First-principles data

formula	system	method	remark	A_iso(⁴⁷Ti) [MHz]	⁴⁷Ti anisotropic hyperfine coupling b (A∥ = a + 2b) [MHz]
rutile (titania)	Cr_{Ti}, charge +1, spin 1/2, about C1 symmetry, nucleus: Ti with 6 O at 1.92 to 2.00 Å, 2.96 Å from the atom with the most spin	PBEsol on HSE06 geometries	hardly checked against measurements for such a metal	-8.57	-0.66